First-principles data

When the (10-10) surface of delafossite CuGaO2 (space group R-3m, #166) (4.3 Å slab) is calculated with r2SCAN+D4, the WF is 5.49 eV.
We ran HSE12 on Ga_Sn (site 2 of 2) in CaPd12Sn3 (space group P4/mmm, #123) (1/6 substitution) and found that its electronic DOS in a window of about ±0.4 eV centered on the Fermi energy is 0.268 states/eV per atom.
When the (001) surface of CrCu8 (space group I4/mmm, #139) (5.4 Å slab) is calculated with HSEsol, the spin polarization ratio near the Fermi energy is 11.61 % and the largest local spin magnetic moment μ_spin is 4.087 μ_B.
We ran r2SCAN on the (100) surface of Sc2ZrIn (space group I-4m2) (4.3 Å film) and found that its specific surface energy is 1.27 J m⁻².